First-principles data

Calculations on InSbO₄ (indium antimonate) (space group I4₁md, No. 109) with an estimate of the branch point (r2SCAN) yield a branch-point energy relative to the valence band maximum of 2.68 eV.
Calculations on Tl₂Ge₂O₇ (space group P2₁/c, No. 14) with an estimate of the branch point (r2SCAN) yield a branch-point energy relative to the valence band maximum of 2.71 eV.
With an estimate of the branch point (r2SCAN+rVV10), we obtain for Cd₉O₂S₇ (space group P4̄m2, No. 115) a branch-point energy relative to the valence band maximum of 1.48 eV.
Calculations on TlInCl₂ (space group P4/mmm, No. 123) with an estimate of the branch point (r2SCAN+rVV10) yield a branch-point energy relative to the valence band maximum of 0.88 eV.
Calculations on HgCdS₂ (space group I4̄2d, No. 122) with an estimate of the branch point (r2SCAN+rVV10) yield a branch-point energy relative to the valence band maximum of 1.08 eV.
With an estimate of the branch point (r2SCAN+rVV10), we obtain for Pb3Cd4Te5F4 (space group P-4m2) a branch-point energy relative to the valence band maximum of 0.38 eV.
With an estimate of the branch point (r2SCAN+rVV10), we obtain for Tl₆PbCd₉Te₆F₁₄ (space group I4̄m2, No. 119) a branch-point energy relative to the valence band maximum of 0.55 eV.
Calculations on PbHg₄Zn₄Sn₃O₁₆ (space group P2, No. 3) with an estimate of the branch point (r2SCAN) yield a branch-point energy relative to the valence band maximum of 2.22 eV.